First-principles data

Ge1 Si3 Ti2 in #39 / DFT (r2SCAN) / formation enthalpy: -0.27 eV/atom
Hf1 S8 V1 Zr2 in #156 / rev-vdW-DF2 / magnetic moment per atom: 0.08 Bohr magnetons per atom